Calculated properties

When polar orthorhombic Hf0.5Zr0.5O2 whose cation sites are 6.25% Al and 3.12% Ge, with 1.56% of the O sites vacant to compensate (zero stress, single Zr15Hf14Al2GeO63 SQS cell, homogeneous polarization switching with polar and spacer layers interchanged) is calculated with r2SCAN+rVV10, the average volume per cation in the transition-state structure is 33.16 Å3 and the computed VBM–CBM gap (at the transition state) is 4.03 eV. We ran r2SCAN+rVV10 on o-HfO2 (Pca2₁, polar) with 1.56% of O sites vacant and uncompensated (sharing the in-plane lattice of the polar phase's (111) film at 0% biaxial strain, in the orientation where its own energy is lowest, Hf32O63 computational cell) and found that its cell volume normalized per cation site is 33.01 Å3 and its mean in-plane stress (tensile positive) is -0.1 GPa. When tetragonal P42/nmc HfO2 with Si substituting 6.25% of the cations (in-plane cell vectors of the polar phase's (001) plane scaled by -1% biaxial strain, own orientation of lowest energy, one special quasi-random Hf30Si2O64 cell) is calculated with r2SCAN+rVV10 (remark: the tetragonal cell is distorted, and is tetragonal only on average), the cell volume normalized per cation site is 32.61 Å3 and the mean in-plane stress (tensile positive) is -4.3 GPa. When polar orthorhombic (Pca21) HfO2 with Ca on 3.12% of the cation sites and compensating vacancies on 1.56% of the O sites (in-plane cell vectors of the polar phase's (001) plane scaled by +2% biaxial strain, own orientation of lowest energy, one special quasi-random Hf31CaO63 cell) is calculated with r2SCAN+rVV10, the cell volume normalized per cation site is 33.95 Å3 and the mean in-plane stress (tensile positive) is 5.8 GPa. When tetragonal (P42/nmc) ZrO2 with Ga on 6.25% of the cation sites and compensating vacancies on 1.56% of the O sites (clamped to the polar phase's (001) plane at -2% biaxial strain, in its own lowest orientation, one quasi-random Zr30Ga2O63 cell) is calculated with r2SCAN+rVV10, the cell volume normalized per cation site is 32.62 Å3 and the mean in-plane stress (tensile positive) is -7.1 GPa. We ran r2SCAN+rVV10 on tetragonal (P42/nmc) ZrO2 with Ca on 3.12% of the cation sites and compensating vacancies on 1.56% of the O sites (clamped to the polar phase's (111) plane at -3% biaxial strain, in its own lowest orientation, one quasi-random Zr31CaO63 cell) (remark: the tetragonal cell is distorted, and is tetragonal only on average) and found that its cell volume normalized per cation site is 34.29 Å3 and its mean in-plane stress (tensile positive) is -0.6 GPa. We ran r2SCAN+rVV10 on tetragonal P42/nmc ZrO2 with Ti substituting 6.25% of the cations (in-plane cell vectors of the polar phase's (001) plane scaled by 0% biaxial strain, own orientation of lowest energy, one special quasi-random Zr30Ti2O64 cell) and found that its cell volume normalized per cation site is 33.65 Å3 and its mean in-plane stress (tensile positive) is -0.1 GPa. When zinc-blende-type Al0.75Sc0.25N alloyed with Hf, with cation-site fractions of 12.5% Hf and 4.17% compensating vacancies (fully relaxed, single Al28Sc12Hf6N48 SQS) is calculated with r2SCAN+rVV10, the cell volume normalized per cation site is 23.97 Å3. We ran r2SCAN+rVV10 on Hf0.5Zr0.5O2, o-phase, Pbca, antipolar (in-plane cell vectors of the polar phase's (111) plane scaled by -1% biaxial strain, own orientation of lowest energy, one special quasi-random Hf16Zr16O64 cell) and found that its cell volume normalized per cation site is 32.96 Å3 and its mean in-plane stress (tensile positive) is -3.3 GPa. We ran r2SCAN+rVV10 on t-Hf0.5Zr0.5O2:Y (P42/nmc) with 12.5% Y on the cation sublattice and 3.12% charge-compensating V_O on the O sublattice (in-plane cell vectors of the polar phase's (001) plane scaled by -2% biaxial strain, own orientation of lowest energy, one special quasi-random Hf14Zr14Y4O62 cell) and found that its cell volume normalized per cation site is 33.19 Å3 and its mean in-plane stress (tensile positive) is -4.8 GPa. When zinc blende AlN with Zn on 25% of the cation sites and V on 12.5% of the cation sites (stress-free, one quasi-random Al30Zn12V6N48 cell) is calculated with r2SCAN+rVV10, the cell volume normalized per cation site is 21.70 Å3. We ran r2SCAN+rVV10 on antipolar orthorhombic (Pbca) HfO2 with Mg on 3.12% of the cation sites and compensating vacancies on 1.56% of the O sites (clamped to the polar phase's (001) plane at -3% biaxial strain, in its own lowest orientation, one quasi-random Hf31MgO63 cell) and found that its cell volume normalized per cation site is 32.41 Å3 and its mean in-plane stress (tensile positive) is -4.5 GPa. We ran r2SCAN+rVV10 on wurtzite AlN with 8.33% Ca and 8.33% Si on the cation sublattice ((0001) film, biaxial strain ε = -2%, one Al40Ca4Si4N48 quasirandom cell, lowest-lying unconstrained +P to −P path found, 48 f.u.) and found that its average volume per cation in the transition-state structure is 20.99 Å3, its c/a (TS) is 1.663 and its computed VBM–CBM gap (at the transition state) is 3.49 eV. We ran r2SCAN+rVV10 on polar orthorhombic (Pca21) Hf0.5Zr0.5O2 with Yb on 6.25% of the cation sites and compensating vacancies on 1.56% of the O sites (zero stress, one Hf15Zr15Yb2O63 SQS supercell, coherent switching path through the t-phase) (remark: 4f levels left out) and found that its average volume per cation in the transition-state structure is 33.72 Å3 and its computed VBM–CBM gap (at the transition state) is 4.24 eV. When cubic zinc-blende AlN with 12.5% of the cations substituted by Mg and 4.17% by Mo (fully relaxed, single Al40Mg6Mo2N48 SQS) is calculated with r2SCAN+rVV10, the cell volume normalized per cation site is 21.65 Å3. When antipolar o-ZrO2 (Pbca) with Sn substituted at 18.8% of the cation sites (fully relaxed, single Zr26Sn6O64 SQS) is calculated with r2SCAN+rVV10, the cell volume normalized per cation site is 33.46 Å3.